First-principles data

AuCu2Zn (I4/mmm, #139), (100) surface plane, 5.6 Å thick film by rMS-RPBEl (remark: doubtful: it includes the strain energy of another functional's geometry) -> surface energy 1.27 J m-2
TiCoP (Pnma, #62), (001) surface plane, 6.8 Å thick film by r2SCAN -> calculated band gap 0.00 eV
VAlF5 (Immm, #71) by PBEsol+U -> largest local magnetic moment (spin contribution) 2.807 μB
TiPtGa (P6_3/mmc, #194) by TM -> calculated band gap 0.00 eV